Computed values

Crystal, Symmetry, Functional, Remark, Result
CoRh2Ge4, C2/m, r2SCAN meta-GGA, -, mean atoms-in-molecules (AIM) charge on Co -0.24 e; mean atoms-in-molecules (AIM) charge on Rh -0.51 e; mean atoms-in-molecules (AIM) charge on Ge 0.32 e
LuNiGe2, Immm, r2SCAN meta-GGA, -, avg. Im ε_inter for λ from 800 to 2500 nm 26
NdScSb, "I4/mmm, #139", r2SCAN+rVV10, -, "5p orbital population per Sb atom (occupied states) 3.8; antimony 5p band centre (filled states only, Fermi level at zero) -3.08 eV"
MgNi6As3P, "P-6m2, #187", r2SCAN meta-GGA, -, shear modulus G 43.5 GPa; modulus of elasticity in tension 120 GPa; Poisson's ratio ν 0.38; volumetric mass density 7.41 g/cm3; bulk modulus under hydrostatic loading 160 GPa; universal anisotropy 0.16
TiPtGa2, "P4/mmm, #123", r2SCAN meta-GGA, -, Ga quadrupolar coupling magnitude 24.3 MHz; max. NQR freq. (Ga) 12.3 MHz
CsLiLa2Te4, "Cmcm, #63", r2SCAN+rVV10, -, Li quadrupolar coupling magnitude 0.051 MHz; max. NQR freq. (Li) 0.026 MHz; electric field gradient V_zz at La -2.15 ×10²¹ V/m²; La quadrupolar asymmetry parameter η_Q 0.89; La quadrupolar coupling magnitude 10.7 MHz; max. NQR freq. (La) 2.10 MHz
Yb2(C2O4)(HPO3)2·4H2O, "P-1, #2", r2SCAN meta-GGA, -, magnetization 0.077 T
Li2AgNpO6, "C2/m, #12", HSE06 hybrid DFT, "Its Ag is formally divalent, but has no moment here. Opposed spins weren't tried, and may lie lower and have a far wider gap, so this state and its values may be false", calculated smallest direct gap 1.91 eV; calculated band gap including spin-orbit coupling 1.70 eV; calculated lowest direct bandgap including spin-orbit interaction 1.87 eV
MnCu5, "C2/m, #12", r2SCAN meta-GGA, -, ΔE_f 0.00 eV atom⁻¹
YIrPdIn, F-43m, r2SCAN meta-GGA, -, bare conduction-electron plasma energy E_p 5.35 eV; energy of the lowest-lying plasmon 12.44 eV; plasmonic FOM (−Re ε/Im ε) at 633 nm 0.42; solar absorptance of an opaque sample 38 %; visible light transmission (VLT) through a 10 nm film 40 %; avg. Im ε_inter for λ from 800 to 2500 nm 35
Y2ZnS, "Cmcm, #63", r2SCAN meta-GGA, -, "intraband plasma frequency 3.27 eV; rms electron group velocity at E_F 3.96 ×10⁵ m/s; ρλ 19.7 ×10⁻¹⁶ Ω m²; ħω_p,min 2.41 eV; maximum Drude plasma frequency 3.76 eV; resistivity–mean free path product along the best axis 15.9 ×10⁻¹⁶ Ω m²"
AgZn6Al3, P-3m1, r2SCAN meta-GGA, -, atomic volume 15.2 Å³/atom
Zr2Cr4Fe3C3, "C2/c, #15", r2SCAN meta-GGA, -, ρλ product along the least favorable axis 31.4 ×10⁻¹⁶ Ω m²; degree of transport spin polarisation 2 %
ZnNiGe2O6, "P21/c, #14", r2SCAN+U, -, hole eff. mass (c direction) 1.5 m_0; effective hole mass parallel to b 13 m_0
Ag2In8Sn3, "C2/m, #12", r2SCAN meta-GGA, -, "5s orbital population per Sn atom (occupied states) 1.5; tin 5s band centre (filled states only, Fermi level at zero) -6.76 eV; 5p orbital population per Sn atom (occupied states) 2.4; tin 5p band centre (filled states only, Fermi level at zero) -2.98 eV"
Eu2RuRh4B4, "Fmmm, #69", r2SCAN meta-GGA, -, d_NN(Rh–B) 2.12 Å; d_NN(Ru–B) 2.16 Å; d_NN(Eu–B) 3.00 Å